Compound  Space group  Case  Functional  Remark  Result
amorphous Al2O3 with 7.2 OH per 100 Å² of surface  -  HfCl4 adsorbed, 1.11 nm² periodic slab model  r²SCAN+rVV10  includes a surface proton's move; one patch of a glass that a learned potential made; the slab has a lower form  shortest distance from the molecule's Hf to the surface's O 2.19 Å; shortest distance from the molecule's Cl to the surface's Al 2.37 Å; shortest distance from the molecule's Cl to the surface's H 2.22 Å; elongation of the molecule's most stretched Hf-Cl bond on adsorption 13 %; net Bader charge of the adsorbed molecule -0.18 e
c-BN  -  point defect Fe_{i}  DFT-r2SCAN  a lower state may be missing  local moment on the Fe atom (charge -1, in its PAW sphere) 0.94 μB
gas-phase dissociative electron attachment e⁻ + C6F14 → n-C3F7⁻ + n-C3F7  -  parent molecule: perfluorohexane  PBE0-D3(BJ)//ωB97X-D3(BJ)  not checked against measurements  thermochemical threshold energy at 0 K 1.55 eV
ligand redistribution RhF6(g) + AlCl3(g) → RhClF5(g) + AlCl2F(g)  -  -  ωB97X-D3(BJ)  -  Rh-Cl distance (new bond in the first product) 2.37 Å; Rh-Cl Mayer bond order (new bond in the first product) 0.64; Hirshfeld charge on the Rh in the first product 0.86 e; Al-F distance (new bond in the second product) 1.64 Å; Al-F Mayer bond order (new bond in the second product) 1.15; Hirshfeld charge on the Al in the second product 0.64 e
gaseous SiH2Si  -  -  ωB97M-V//ωB97X-D3(BJ)  not checked against measurements  adiabatic ionization energy 7.69 eV
Ge dangling bond with two Ge and one Si back-bond near the SiO2/Si0.25Ge0.75(001) interface, the Si0.25Ge0.75 relaxed  -  0.5 Å into the Si0.25Ge0.75 from interface 2, total charge +1, reaction: Ge-H + H in a bond of the channel → bare Ge + H2  DFT-r2SCAN  one path at one site in one model; the same calculation in HSE06 missed its lab check  energy of the initial state relative to the neutral dangling bond alone, H2 in the gas and a hole at the valence edge of Si0.25Ge0.75 -0.02 eV; energy of the transition state relative to the neutral dangling bond alone, H2 in the gas and a hole at the valence edge of Si0.25Ge0.75 1.30 eV; energy of the final state relative to the neutral dangling bond alone, H2 in the gas and a hole at the valence edge of Si0.25Ge0.75 0.72 eV
TaCl4* on Si-terminated TaSi2(10-12)  -  -  optB88-vdW//rev-vdW-DF2  the same calculation in rev-vdW-DF2 missed its lab check; some starts fell apart, so it may be short-lived  adsorption energy (negative if bound) -2.40 eV; formation energy (against Ta(s), HCl(g) and H2(g)) -4.98 eV
Al3V  I4/mmm  point defect Vac_{Al}, 4d Wyckoff site of Al, TiAl3 structure type, Pearson symbol tI8  r²SCAN + dilute-defect thermodynamics  not checked against measurements; its electronic state is unsure  effective formation energy at low temperature (stoichiometric crystal) 2.16 eV